Calculated properties

- TiAl3-type Pd3In (I4/mmm), biaxially strained by +1% in the (110) plane: HSE06 hybrid DFT (remark: without LO-TO splitting) highest Γ-point phonon frequency 195 1/cm
- KNaLi2Se2 (P4mm): DFT (PBEsol) electron band mass 0.26 mₑ
- NaAg3Br3I (P4/mmm): SG4 atomic volume 24.6 Å^3/atom
- PNO2F6 (C2/m): TASK calculated minimum direct energy gap 4.197 eV
- Al1 La1 S1 Se1 (Pm): PBEsol+D3 heat of formation -1.51 eV/atom
- Ti1 Zn1 Zr4 (P4/mmm): rMS-RPBEl (remark: doubtful: it includes the strain energy of another functional's geometry) heat of formation -0.06 eV/atom
- stibnite (antimony trisulfide) (Pnma): rVV10 (remark: without LO-TO splitting) highest Γ-point phonon frequency 313 1/cm
- Cu1 Fr2 I6 Mo1 (Fm-3m): WC (remark: not the ground state) net spin moment 0.30 μB/atom